Simulation summary

wurtzite gallium mononitride, As–Cd complex (As_N–Cd_Ga), charge 0, spin 1/2, about Cs symmetry, nucleus: Ga with 3 N at 1.92 to 1.94 Å and 1 As at 2.28 Å, 2.28 Å from the atom with the most spin
functional: r2SCAN on HSE06 geometries
remark: the isotropic part lacks core polarization; in a test radical the isotropic part was over 25% off the all-electron value
A_iso(⁶⁹Ga): -43.7 MHz
dipolar hyperfine coupling T(⁶⁹Ga) (A∥ = A_iso + 2T): 2.01 MHz